r2SCAN+D4 predicts that germanium dichloride (P-3m1, #164) has a calculated band gap E_g of 2.7 eV.
HSE06 gives RbAuCl3 (C2/m, #12) a calculated band gap E_g of 1.1 eV.
HSE06 gives Sr2BiTaO6 (C2/m, #12) a calculated band gap E_g of 3.4 eV.
r2SCAN+rVV10 gives CsInO2 (I-42d, #122) a calculated band gap E_g of 2.5 eV.
HSE06 predicts that Na3AgS2 (Ibam, #72) has a calculated band gap E_g of 3.3 eV.
PBEsol predicts that beta-molybdenum digermanide (I4/mmm, #139) has a calculated band gap E_g of 0.0 eV. In the lab, MoGe2 (phase not stated) shows a band gap of 0 eV (metallic, no gap).
HSE06 predicts that BaHgCl2F (I4/mmm) has a calculated band gap E_g of 2.2 eV.
HSE06 gives TlInSiF6 (P3m1, #156) a calculated band gap E_g of 5.0 eV.
an optimally tuned hybrid with spin-orbit coupling predicts that NaHg2ScO4 (C2/m, #12) has a calculated band gap E_g of 4.0 eV.
HSE06 predicts that PbBiScSe4 (P2/m, #10) has a calculated band gap E_g of 0.6 eV.
HSE06 predicts that BaAg4Te3 (P4/mmm, #123) has a calculated band gap E_g of 0.8 eV.
r2SCAN gives ThPd2 (Cmcm, #63) a calculated band gap E_g of 0.0 eV.